Computed values

r²SCAN+rVV10 gives tetragonal Cs3SnCl7 in P4/mbm an energy above hull (E_hull) of 41 meV/atom, a cohesive energy of the solid of 3.29 eV per atom, a mass density of 3.50 g cm⁻³ and a formation energy per atom including spin-orbit coupling of -1.923 eV per atom. r²SCAN predicts that WCoSi in Pnma has a 44 component of the elastic stiffness tensor in Voigt notation of 157 GPa, a 55 component of the elastic stiffness tensor in Voigt notation of 135 GPa and a 66 component of the elastic stiffness tensor in Voigt notation of 179 GPa. r²SCAN+U gives orthorhombic Li2VF4 in Imma a first-neighbor distance r(Li–F) of 1.90 Å and a first-neighbor distance r(V–F) of 2.06 Å. r²SCAN gives orthorhombic MgPd5Si2 in Immm an imaginary part of the dielectric constant due to interband transitions at 3 eV of 9.1 and an imaginary part of the dielectric constant due to interband transitions at 5 eV of 5.8. r²SCAN predicts that SrCaAg2 in Pmma has an atomic volume of 29.3 Å³/atom. r²SCAN gives Mg3PdZn8 in R3m a bulk modulus B_0 of 89 GPa. r²SCAN+rVV10 predicts that rhombohedral Ag4Mn3Te8 in R-3m has an avg. Bader charge (Ag) of 0.16 e, an avg. Bader charge (Mn) of 0.94 e and an avg. Bader charge (Te) of -0.43 e. r²SCAN gives Sr2ScOsO6 in P21/c a bulk modulus B_0 of 169 GPa. r²SCAN+U gives hexagonal Na3GdMn3O3(AsO4)3 in P63/m a m_h (∥ ab) of 22 m_e and a m*_h,∥c of 2.2 m_e. r²SCAN gives orthorhombic UGe2 in Cmmm a 44 component of the elastic stiffness tensor in Voigt notation of 75.2 GPa, a 55 component of the elastic stiffness tensor in Voigt notation of 77.6 GPa and a 66 component of the elastic stiffness tensor in Voigt notation of 68.1 GPa. r²SCAN+rVV10 shifted to the HSE06 gap predicts that Tl3Ce2USe6 in C2/m has a computed absorption threshold measured from the band-gap energy of 0.00 eV, a direct optical absorption onset E_onset at 10 μm⁻¹ of 1.58 eV, a direct absorption coefficient at 589 nm of 5.2 per μm and a limiting efficiency of a 0.5-micrometre-thick solar cell based on the direct absorption spectrum of 31.4 %. r²SCAN predicts that LaIn2 in Fd-3m has a reflection dip wavelength λ_dip of 480 nm and a reflectance at the local minimum of the reflection spectrum of 50 %. r²SCAN gives ScNiB4 in Pbam an avg. Bader charge (Sc) of 1.69 e, an avg. Bader charge (Ni) of 0.24 e and an avg. Bader charge (B) of -0.48 e. r²SCAN gives orthorhombic Tm2FeC4 in Ibam a shear modulus of elasticity of 74.9 GPa, a Young's modulus E of 195 GPa, a ν of 0.30, a mass density of 8.55 g cm⁻³, a bulk modulus B of 160 GPa and a universal anisotropy factor A_U of 1.1. r²SCAN predicts that tetragonal PdBe12 in I4/mmm has a 4d-projected electron count per Pd site in the occupied bands of 9.0 and a mean energy of the filled palladium 4d states measured from the Fermi level of -4.65 eV. r²SCAN+rVV10 gives triclinic C15H12Cl2N2 in P-1 a formation enthalpy of -0.02 eV per atom. r²SCAN+rVV10 shifted to the HSE06 gap predicts that rhombohedral K2BaHgCl6 in R3 has a long-wavelength refractive index of 1.69, an optical dielectric constant of 2.86, an index of refraction at 589 nm of 1.72, a static electronic birefringence of 0.015, an optical birefringence at 589 nm of 0.016 and a V-number of 30. r²SCAN gives SrRh2Ga2 in P4/nmm an average volume of strontium atoms by Bader partitioning of 17.7 Å3, an average volume of rhodium atoms by Bader partitioning of 22.7 Å3 and an average volume of gallium atoms by Bader partitioning of 16.0 Å3. r²SCAN+rVV10 predicts that monoclinic CuAuTe4 in P2/c has an average volume of copper atoms by Bader partitioning of 15.3 Å3, an average volume of gold atoms by Bader partitioning of 23.7 Å3 and an average volume of tellurium atoms by Bader partitioning of 30.3 Å3. r²SCAN gives tetragonal Zr2Pt in I4/mcm a formation enthalpy of -0.82 eV per atom. r²SCAN gives ZnAlBS4 in I-4 a shear modulus of elasticity of 36.4 GPa, a Young's modulus E of 92.7 GPa, a ν of 0.27, a mass density of 2.93 g cm⁻³, a bulk modulus B of 68.2 GPa and a universal anisotropy factor A_U of 1.2. r²SCAN+rVV10 gives trigonal Rb3CaHg2Cl9 in P-3m1 an average volume of rubidium atoms by Bader partitioning of 31.0 Å3, an average volume of calcium atoms by Bader partitioning of 12.4 Å3, an average volume of mercury atoms by Bader partitioning of 18.7 Å3 and an average volume of chlorine atoms by Bader partitioning of 33.0 Å3. r²SCAN predicts that monoclinic MgH2Se2O8 in P21/c has a bulk modulus B_0 of 34 GPa. r²SCAN predicts that cubic NbPtCu4 in F-43m has a computed E_g of 0.00 eV.